Simulation summary

Crystal & System & Theory & Remark & Log10 of the rate constant of desorption of the gaseous product in s⁻¹ (250 °C) \\
\hline
methylated a-SiO$_{2}$ slab modeling SiOCH, bearing 2.8 Si-CH$_{3}$ groups and 1.4 OH groups per nm² & reaction C8H18O3P* + H2 → OctPO3H2 + H* at a full inhibitor layer of octylphosphonic acid (bound by OctPO3H2 + OH* → PC8H18O3* + H2O; 0.7 per nm²), A = 1.45 nm², P = 10 Pa & transition-state theory on ωB97M-V//r²SCAN+rVV10 & r2SCAN+rVV10 missed its lab check on layers' densities and losses; one patch of a glass that a learned potential made; the slab may have a lower form & 12.5 \\